Simulation summary

| formula | symmetry | theory | magnetic moment per atom [Bohr magnetons per atom] |
|---|---|---|---|
| As1 Fe4 | P-43m | PBE | 1.79 |